Computed values

* (001) monoclinic Fe₂K₃NaO₈ surface in C2/c: the study of adsorption in HSE06 (starting from r2SCAN's structures) H adsorption energy (HSE06) -1.19 eV
* (011) orthorhombic Cs₂S₄SbSeV surface in Pnma, slab: large: the study of adsorption in HSE06 (starting from r2SCAN+rVV10's structures) H adsorption energy (HSE06) -0.09 eV
* Cs5RbPtTe2 in Amm2, (010) surface, slab: large: the study of adsorption in HSE06 (starting from r2SCAN+rVV10's structures) H adsorption energy (HSE06) -0.32 eV
* AgScZrTiTe6 in P1, (001) surface: the study of adsorption in HSE06 (starting from r2SCAN's structures) H adsorption energy (HSE06) 1.03 eV, adsorption energy E_ads of CO calculated with the HSE06 hybrid functional -0.51 eV, HSE06-calculated ΔE_H* − ΔE_CO* 1.54 eV
* (110) zinc blende BP surface, slab: large: the study of adsorption in HSE06 (starting from r2SCAN's structures) H adsorption energy (HSE06) -0.26 eV
* (112̄0) trigonal Al₃CuNi surface in P3m1: the study of adsorption in HSE06 (starting from r2SCAN's structures) H adsorption energy (HSE06) -0.43 eV
* (112̄1) epsilon-Fe2N-type CW₂ surface: the study of adsorption in HSE06 (starting from r2SCAN's structures) H adsorption energy (HSE06) -1.11 eV
* (011̄1) trigonal Au₂CuGaZn₂ surface in P3̄m1: the study of adsorption in HSE06 (starting from r2SCAN's structures) H adsorption energy (HSE06) 0.09 eV, adsorption energy E_ads of CO calculated with the HSE06 hybrid functional -0.71 eV, HSE06-calculated ΔE_H* − ΔE_CO* 0.80 eV
* (101̄) monoclinic As₃Cs₆In surface in P2₁/m: the study of adsorption in HSE06 (starting from r2SCAN+rVV10's structures) (remark: at this coverage) H adsorption energy (HSE06) 0.09 eV